{"formula": "Sr₅Al₂Si₇", "sg": "C2/m, #12", "xc": "DFT-r2SCAN", "remark": "metallic, and in good metals electrons carry most of the heat", "K/G": 1.47, "compressional wave velocity [km s⁻¹]": 5.37, "transverse wave speed cT [km s⁻¹]": 3.21, "mean sound velocity vm [km s⁻¹]": 3.55, "T_Debye [K]": 362, "κ_min [W/(m K)]": 0.77}
{"formula": "Mn₂Pd₉Au", "sg": "P4/mmm, #123", "xc": "DFT-r2SCAN", "remark": "metallic, and in good metals electrons carry most of the heat", "K/G": 3.07, "compressional wave velocity [km s⁻¹]": 4.53, "transverse wave speed cT [km s⁻¹]": 2.16, "mean sound velocity vm [km s⁻¹]": 2.43, "T_Debye [K]": 293, "κ_min [W/(m K)]": 0.81}
{"formula": "K₄Al₃Si₃O₁₂Cl", "sg": "P4̄3n, #218", "xc": "DFT-r2SCAN", "K/G": 2.25, "compressional wave velocity [km s⁻¹]": 7.48, "transverse wave speed cT [km s⁻¹]": 3.95, "mean sound velocity vm [km s⁻¹]": 4.41, "T_Debye [K]": 507, "κ_min [W/(m K)]": 1.3}
{"formula": "BaSrAl₄O₈", "sg": "P3̄1m, #162", "xc": "DFT-r2SCAN", "K/G": 1.97, "compressional wave velocity [km s⁻¹]": 6.60, "transverse wave speed cT [km s⁻¹]": 3.63, "mean sound velocity vm [km s⁻¹]": 4.05, "T_Debye [K]": 505, "κ_min [W/(m K)]": 1.4}
{"formula": "AgTeOF₃", "sg": "P4₂/n, #86", "xc": "DFT-r2SCAN", "K/G": 3.23, "compressional wave velocity [km s⁻¹]": 3.16, "transverse wave speed cT [km s⁻¹]": 1.48, "mean sound velocity vm [km s⁻¹]": 1.67, "T_Debye [K]": 202, "κ_min [W/(m K)]": 0.57}
{"formula": "Y₈NiCu₂", "sg": "C2/m, #12", "xc": "DFT-r2SCAN", "remark": "metallic, and in good metals electrons carry most of the heat", "K/G": 2.42, "compressional wave velocity [km s⁻¹]": 3.95, "transverse wave speed cT [km s⁻¹]": 2.04, "mean sound velocity vm [km s⁻¹]": 2.28, "T_Debye [K]": 230, "κ_min [W/(m K)]": 0.51}
{"formula": "BaNi2Al3", "sg": "Cmcm", "xc": "DFT-r2SCAN", "remark": "metallic, and in good metals electrons carry most of the heat", "K/G": 1.73, "compressional wave velocity [km s⁻¹]": 5.54, "transverse wave speed cT [km s⁻¹]": 3.17, "mean sound velocity vm [km s⁻¹]": 3.52, "T_Debye [K]": 400, "κ_min [W/(m K)]": 0.96}
{"formula": "Ni3Mn2Nb(PO4)6", "sg": "P1", "xc": "r²SCAN+U", "K/G": 2.49, "compressional wave velocity [km s⁻¹]": 6.75, "transverse wave speed cT [km s⁻¹]": 3.45, "mean sound velocity vm [km s⁻¹]": 3.87, "T_Debye [K]": 502, "κ_min [W/(m K)]": 1.4}
{"formula": "YCoAl₄", "sg": "Cmcm, #63", "xc": "DFT-r2SCAN", "remark": "metallic, and in good metals electrons carry most of the heat", "K/G": 1.49, "compressional wave velocity [km s⁻¹]": 6.73, "transverse wave speed cT [km s⁻¹]": 4.00, "mean sound velocity vm [km s⁻¹]": 4.43, "T_Debye [K]": 513, "κ_min [W/(m K)]": 1.2}
{"formula": "Sc3PtAuIn3", "sg": "P-6", "xc": "DFT-r2SCAN", "remark": "metallic, and in good metals electrons carry most of the heat", "K/G": 2.04, "compressional wave velocity [km s⁻¹]": 4.23, "transverse wave speed cT [km s⁻¹]": 2.30, "mean sound velocity vm [km s⁻¹]": 2.57, "T_Debye [K]": 278, "κ_min [W/(m K)]": 0.65}
{"formula": "C3H10CdCl3N", "sg": "Pnma", "xc": "r²SCAN+rVV10", "K/G": 1.98, "compressional wave velocity [km s⁻¹]": 3.44, "transverse wave speed cT [km s⁻¹]": 1.89, "mean sound velocity vm [km s⁻¹]": 2.10, "T_Debye [K]": 278, "κ_min [W/(m K)]": 0.79}
{"formula": "LiBa₄W₂N₇", "sg": "P2/c, #13", "xc": "DFT-r2SCAN", "K/G": 2.02, "compressional wave velocity [km s⁻¹]": 4.10, "transverse wave speed cT [km s⁻¹]": 2.24, "mean sound velocity vm [km s⁻¹]": 2.50, "T_Debye [K]": 281, "κ_min [W/(m K)]": 0.68}
{"formula": "SnV₃S₆", "sg": "P6₃/mcm, #193", "xc": "DFT-r2SCAN", "K/G": 1.33, "compressional wave velocity [km s⁻¹]": 5.22, "transverse wave speed cT [km s⁻¹]": 3.20, "mean sound velocity vm [km s⁻¹]": 3.53, "T_Debye [K]": 389, "κ_min [W/(m K)]": 0.89}
{"formula": "HgCo(SeCN)4", "sg": "I-4", "xc": "DFT-r2SCAN", "K/G": 2.35, "compressional wave velocity [km s⁻¹]": 2.05, "transverse wave speed cT [km s⁻¹]": 1.07, "mean sound velocity vm [km s⁻¹]": 1.19, "T_Debye [K]": 127, "κ_min [W/(m K)]": 0.30}
{"formula": "Sc2Pt3Ge2", "sg": "Pbam", "xc": "DFT-r2SCAN", "remark": "metallic, and in good metals electrons carry most of the heat", "K/G": 2.05, "compressional wave velocity [km s⁻¹]": 4.85, "transverse wave speed cT [km s⁻¹]": 2.63, "mean sound velocity vm [km s⁻¹]": 2.94, "T_Debye [K]": 342, "κ_min [W/(m K)]": 0.86}
{"formula": "LaScPd₅Si₂", "sg": "P4/mmm, #123", "xc": "DFT-r2SCAN", "remark": "metallic, and in good metals electrons carry most of the heat", "K/G": 3.12, "compressional wave velocity [km s⁻¹]": 4.77, "transverse wave speed cT [km s⁻¹]": 2.26, "mean sound velocity vm [km s⁻¹]": 2.54, "T_Debye [K]": 293, "κ_min [W/(m K)]": 0.77}